DFT results

bare W(110) surface, reaction Mo(NtBu)2(NMe2)2 → Mo(NtBu)(NMe2)2* + NtBu* (Mo(NtBu)2(NMe2)2 = bis(tert-butylimido)bis(dimethylamido)molybdenum) at a full inhibitor layer of butanethiol (bound by BuSH → C4H9S* + ½ H2; 6.1 per nm²), less one molecule per cell,, 1.48 nm² cell, gas at 10 Pa / transition-state theory on rev-vdW-DF2//r2SCAN+rVV10 (remark: not checked against measurements; a surface atom is drawn up, over an unknown barrier; from a constrained structure, not a true saddle; its electronic state is in doubt; the reference layer relaxed to a lower form; with estimated vibrations) / log10 of the rate constant of the reaction from the adsorbed state in s⁻¹ (250 °C): -66.3
amorphous HfO2 film surface with an areal OH density of 6.7/nm², reaction O-H* + Hf(NO3)4 → O-Hf(NO3)3* + HNO3 at a full inhibitor layer of (dimethylamino)trimethylsilane (bound by SiMe3(NMe2) + H* → SiC3H9* + C2H7N; 2.5 per nm²), 1.19 nm² cell / r2SCAN+rVV10 (remark: not checked against measurements; one patch of a glass that a learned potential made) / reaction energy (from the separated reactants to the separated products): -0.77 eV
Cu(100) bearing 0.5 ML of fourfold-hollow Cl in a centred (2×2) arrangement, Mo(CO)6 adsorbed, 1.01 nm² cell / transition-state theory on optB88-vdW//r2SCAN+rVV10 (remark: not checked against measurements) / log10 of the rate constant of molecular desorption in s⁻¹ (150 °C): 11.9 / log10 of the rate constant of molecular desorption in s⁻¹ (250 °C): 12.8
amorphous SiO2 film surface with an areal OH density of 4.1/nm², reaction [C4H12NSi]* + CoCp(CO)2 → [C4H12NSi]Co(C5H5)(CO)* + CO (CoCp(CO)2 = dicarbonyl(cyclopentadienyl)cobalt) at a full inhibitor layer of bis(dimethylamino)dimethylsilane (bound by SiMe2(NMe2)2 + H* → SiC4H12N* + C2H7N; 2.1 per nm²), less one molecule per cell,, 1.45 nm² cell, gas at 10 Pa / transition-state theory on r2SCAN+rVV10 (remark: not checked against measurements; one patch of a glass that a learned potential made; the reference layer relaxed to a lower form; the slab has a lower form; with estimated vibrations) / log10 of the net rate per site in s⁻¹, ignoring competing reactions (150 °C): -15.3 / log10 of the net rate per site in s⁻¹, ignoring competing reactions (250 °C): -12.4 / log10 of the net rate per site in s⁻¹, ignoring competing reactions (350 °C): -10.5
(OH + H)/Si(100)-(2×1) (1 OH and 1 H per dimer, all OH on the same side of the row), tricarbonyl(trimethylenemethane)ruthenium adsorbed on a full inhibitor layer of (dimethylamino)trimethylsilane (bound by SiMe3(NMe2) + H* → SiC3H9* + C2H7N; 3.4 per nm²), 1.18 nm² cell, gas at 10 Pa / transition-state theory on HSE06-D3(BJ)//r2SCAN+rVV10 (remark: not checked against measurements; with estimated vibrations) / log10 of the equilibrium fractional coverage by the intact molecule, ignoring reactions (250 °C): -10.5
Mo(110)-(2×1)-O (0.5 ML, threefold hollow sites), reaction Ru(tmm)(CO)3 → RuC6H6O2* + CO* (Ru(tmm)(CO)3 = tricarbonyl(trimethylenemethane)ruthenium), 1.12 nm² cell / rev-vdW-DF2//r2SCAN+rVV10 (remark: r2SCAN+rVV10 missed its lab check on barriers) / transition-state energy (relative to the separated reactants): -0.22 eV
bare TiN(100), reaction [C6H5S]* + Mo(CO)6 → [C6H5S]Mo(CO)5* + CO at a full inhibitor layer of benzenethiol (bound by PhSH → C6H5S* + ½ H2; 2.8 per nm²), 1.78 nm² cell / optB88-vdW//r2SCAN+rVV10 (remark: not checked against measurements; an unconfirmed saddle; its electronic state is in doubt) / activation barrier (from the adsorbed state): 1.13 eV
Si0.5Ge0.5(100) with OH on each dimer's Si and H on its Ge, on alternate sides of the row, reaction Ge-H* + Ru(tmm)(CO)3 → Ge-Ru(CO)3(tmm·H)* (Ru(tmm)(CO)3 = tricarbonyl(trimethylenemethane)ruthenium) at a full inhibitor layer of (dimethylamino)trimethylsilane (bound by SiMe3(NMe2) + H* → SiC3H9* + C2H7N; 3.3 per nm²), 1.22 nm² cell, gas at 10 Pa / transition-state theory on rev-vdW-DF2//r2SCAN+rVV10 (remark: not checked against measurements; a structure isn't fully relaxed; from a constrained structure, not a true saddle; one random arrangement of the alloy; the final products' energy is unknown; with estimated vibrations) / log10 of the net rate per site in s⁻¹, ignoring competing reactions (150 °C): -52.9 / log10 of the net rate per site in s⁻¹, ignoring competing reactions (250 °C): -42.9 / log10 of the net rate per site in s⁻¹, ignoring competing reactions (350 °C): -36.2